Simulation summary

Sc3Rh2Pt (P4/mmm) by r2SCAN => bulk modulus 150 GPa
Tl₅I₂Br₃ (C2/m, No. 12) by r²SCAN+rVV10 => bulk modulus 18 GPa